{"formula": "O2 Si1", "sg": "P6_222", "case": "-1.5% biaxial strain in the (10-10) plane", "xc": "Vashishta (force field)", "strain energy Es [meV per atom]": 1.860, "average of the two in-plane principal stresses (tension taken as positive) [GPa]": -1.522}
{"formula": "IrPt", "sg": "Cmmm", "xc": "SevenNet-l3i5 (machine-learned potential)", "atomic volume [A^3/atom]": 15.4}
{"formula": "Sn1 Ta3", "sg": "Pm-3n", "xc": "PET-OMAD-S (machine-learned potential)", "enthalpy of formation [eV/atom]": -0.09}
{"formula": "Co5 Fe4 Pt1", "sg": "Cmmm", "case": "+1% uniaxial strain along [001]", "xc": "EAM (force field)", "atomic volume [A^3/atom]": 11.6}
{"formula": "cinnabar-type HgSe", "xc": "LDA", "incompressibility [GPa]": 44, "observed": "HgSe (F-43m): bulk modulus = 53.8 GPa"}
{"formula": "Bi1 Li1 O6 Ti2", "sg": "R3", "xc": "r2SCAN", "computed lowest direct bandgap [eV]": 3.151}
{"formula": "Sc2In2SeS3Te2", "case": "sheet", "xc": "LDA", "remark": "doubtful", "valence band maximum below the vacuum level [eV]": 5.69}
{"formula": "Al2 As1 B2 N2 P1", "sg": "P-6m2", "xc": "PBE+D3(BJ)", "length of lattice vector a [angstrom]": 3.206, "c-axis lattice parameter [angstrom]": 13.04, "theoretical density [g cm⁻³]": 2.997, "nearest-neighbor distance averaged over all atoms [angstrom]": 1.851, "minimum first-shell distance around As [angstrom]": 1.851, "d_max from As to its first coordination shell [angstrom]": 1.851}
{"formula": "ordered Ga0.75Al0.25N", "sg": "P3m1", "case": "+1% uniaxial strain along [0001]", "xc": "PBE", "remark": "without LO-TO splitting", "top zone-centre optical mode [cm-1]": 729}
{"formula": "Ge2 Pd6 Si1", "sg": "P-6", "xc": "PBE", "enthalpy of formation [eV/atom]": -0.57}
{"formula": "Cd1 Mn1 Te2", "sg": "Cmmm", "case": "-2% biaxial strain in the (100) plane", "xc": "CHGNet 0.3.0 (machine-learned potential)", "strain energy Es [meV per atom]": 4.273, "average of the two in-plane principal stresses (tension taken as positive) [GPa]": -1.308}
{"formula": "SnPtSe4", "case": "sheet", "xc": "optB88-vdW", "valence band maximum below the vacuum level [eV]": 5.78}
{"formula": "S4 Ta1 W1", "case": "2D sheet, +3.6% biaxial strain in its plane", "xc": "r2SCAN", "electron work function [eV]": 6.08}
{"formula": "ordered In0.25Al0.75P", "sg": "Pm", "case": "at 1.5 GPa", "xc": "GFN1-xTB (tight binding)", "atomic volume [A^3/atom]": 22.2}
{"formula": "ScInN2", "sg": "P4/mmm", "xc": "SevenNet-l3i5 (machine-learned potential)", "atomic volume [A^3/atom]": 12.3}
{"formula": "As2 Ga1 In3 P2", "sg": "Pmm2", "xc": "LDA", "lowest ω_opt(Γ) (< 0 if imaginary) [cm-1]": 52.61}